Computed values

Crystal & Case & Functional & Remark & Result \\
\hline
hexagonal lanthanum sesquioxide & Zr$_\text{La}$-O$_\text{i}$ associate, charge 0, spin 1/2, about Cs symmetry, nucleus: La with 7 O at 2.28 to 2.78 Å, 5.51 Å from the atom with the most spin & DD-PBE0 on HSE06 geometries & this charge is never the stable one & net spin on the atom (in its Voronoi cell) 0.001 electrons \\
bare (110)-oriented tungsten surface & C atom (in C2H4; bonded to 2 H and C, and to 2 W of the surface) of the adsorbed product of the step Et* → CH2=CH2* + H* (earlier: Et is adsorbed alone), coverage 0.88 per nm² & r2SCAN on r2SCAN+rVV10 geometries & the product may have lower forms & Bader charge of C (ground state) -0.42 e; Bader charge of C (with the core hole, counting its charge) -1.20 e; adsorbate's gain of Bader electrons with the core hole (which overstates the charge transfer) 0.72 \\